Simulation summary

| formula | case | theory | remark | result |
|---|---|---|---|---|
| interstitial B at a Σ11 (113)[1-10] symmetric tilt grain boundary in C1-structured NiSi<sub>2</sub> | area per solute atom of 0.72 nm² | RPBE | not checked against measurements; may depend strongly on the coverage; the cut leaves faces that lie above the crystal's plain ones | Rice-Wang change in the work of separation per solute atom (negative if embrittling) (solute at its most stable site on either fracture surface) 0.17 eV |
| clean TiN(100) | ordered monolayer of the sulfonic acid C6H6O3S (R-SO3H → RSO3* + ½ H2, R = phenyl), 3.74 molecules/nm², 1 per cell | optB88-vdW on rev-vdW-DF2 geometries | not checked against measurements; noisy by about 0.05 eV | work function of the uncoated surface 3.20 eV |
| amorphous SiO<sub>2</sub> slab bearing 1.4 free OH groups per square nanometer | one impact of a neutral 50 eV Ar atom, θ = 30°, impact parameters 1.65 Å to O at 0.6 Å below the top and 1.90 Å to Si at 1.2 Å below the top, T = 0 K, depth z positive into the slab from the highest host atom, z < 0 above it | r2SCAN molecular dynamics | one trajectory, not a mean; a learned potential made the glass | gain in potential energy (at 26.7 fs) 3.28 eV; gain in potential energy (at 31.2 fs) 3.32 eV; gain in potential energy (at 53.6 fs) 11.98 eV; gain in potential energy (at 60.5 fs) 22.37 eV; gain in potential energy (at 96.5 fs) 29.57 eV; gain in potential energy (at 240.5 fs) 20.24 eV |
| In-Zn-O in the amorphous phase (In:Zn at. ratio 1:3) | Zn atom (bonded to 4 O; 3.62 Å from the defect) at an O vacancy (charge 0; the missing O was bonded to 2 In and 2 Zn; nearest metals In at 1.5 Å, In at 2.0 Å, Zn at 2.5 Å, Zn at 2.9 Å and Zn at 3.0 Å) | DFT-r2SCAN | such values missed their lab check; a learned potential made the glass; includes a lasting rearrangement of the glass | quadrupole coupling C_Q of ⁶⁷Zn -11.2 MHz; field-gradient asymmetry η 0.65 |
| β-Si3N4(0001) with 6.0 NH2 and 6.0 NH per nm² | band of the C-C stretch of CH3 bonded to C (the 3rd highest in wavenumber of 3 such; 2 modes per cell) at the reacting site after the step N-H* + Mo(NtBu)2(NMe2)2 → N-Mo(NtBu)2(NMe2)* + HNMe2, 1.5 nm² cell | DFT-PBEsol | such values missed their lab check in r2SCAN+rVV10; the product may have lower forms | harmonic wavenumber (intensity-weighted mean) 803 cm-1 |
| pristine (0001) facet of hexagonal-phase La<sub>2</sub>O<sub>3</sub> | C atom (bonded to 3 H and C; one of 2 alike) of intact adsorbed iPrOH, areal coverage of 0.83 per square nanometer | HSE06 ΔSCF on r2SCAN+rVV10 geometries | not checked against measurements; a little less sure, as it converged slowly | core-level C 1s binding-energy shift (relative to C bonded to 3 H and C in gaseous iPrOH, a mean over 2 such atoms) -1.04 eV |
| N<sub>2</sub>H<sub>4</sub>* → 2 NH<sub>2</sub>* on C<sub>2</sub>H<sub>5</sub>-precovered Ru(10-15) (5.9 C<sub>2</sub>H<sub>5</sub>/nm²) | lateral cell area: 1.35 nm² | harmonic transition-state theory on rev-vdW-DF2 | this method missed its lab check on clean surfaces' barriers; the layer has a lower arrangement that the search missed; the layer rearranges into a higher form than its reference, and a lower one may exist; the search may have missed a lower arrangement of the layer | log10 of the forward rate constant in s⁻¹ (200 °C) 5.9; log10 of the forward rate constant in s⁻¹ (300 °C) 7.1; log10 of the forward rate constant in s⁻¹ (400 °C) 7.9; log10 of the backward rate constant in s⁻¹ (300 °C, per site at unit coverages) -11.9 |
| amorphous Ga-Zn oxide (Ga:Zn = 1:5) | O atom (bonded to 1 Ga and 2 Zn; 3.50 Å from the defect) at an O vacancy with one H 2.3 Å away (charge -1; as H on metal; the missing O was bonded to 2 Ga and 1 Zn; the metals nearest to the vacant site are Ga at 1.6 Å, Ga at 1.8 Å, Zn at 2.5 Å, Zn at 2.9 Å and Zn at 3.3 Å) | LAK on r2SCAN geometries | such values missed their lab check; a learned potential made the glass; metals trap two of the electrons, and in HSE06 such forms are almost never as stable as charge +1 | quadrupole coupling C_Q of ¹⁷O 5.35 MHz |